Simulation summary

With PBE, we obtain for zinc-blende SiGe (F-43m) an energy of mixing from Si and Ge in the Fd-3m structure of 26.30 meV/atom.